First-principles data

Crystal  Case  Theory  Remark  Net s spin on the atom (in its PAW sphere) [electrons]  Net p spin on the atom (in its PAW sphere) [electrons]
low-density amorphous InGaZnO4 (5.24 g/cm³)  O atom (neighbours Zn at 1.87 Å (which has 4 O), Zn at 1.97 Å (4 O), In at 2.06 Å (5 O); 2.54 Å from the defect) at interstitial H (charge 0; as H on metal; nearest metals Zn at 1.7 Å, In at 2.2 Å, Zn at 2.5 Å, Ga at 2.8 Å and In at 3.1 Å)  r²SCAN  a learned potential made the glass; the structure isn't a minimum in HSE06; this form is never the stable one in HSE06  0.003  0.090
amorphous In-Ga-Zn-O (In:Ga:Zn = 1:3:6)  O atom (neighbours Zn at 1.86 Å (which has 3 O), Zn at 1.88 Å (3 O), Zn at 1.97 Å (4 O); 2.98 Å from the defect) at an O vacancy (charge +1; the missing O was bonded to 4 Zn; nearest metals Zn at 1.9 Å, Zn at 2.0 Å, Zn at 2.3 Å, Zn at 2.5 Å and Zn at 2.6 Å)  HSE06 on r²SCAN geometries  a learned potential made the glass; it may ionize in a larger cell; this form is never the stable one in HSE06  0.007  0.030